Computed values

Crystal, Symmetry, Theory, Density of states within about 0.4 eV of the Fermi level [states/eV per atom]
niobium tungsten ruthenium silicide (NbWRu6Si4), "I4/mmm, No. 139", optPBE-vdW, 0.533
intermetallic Ag3Zn2, "C2/m, No. 12", SG4, 0.254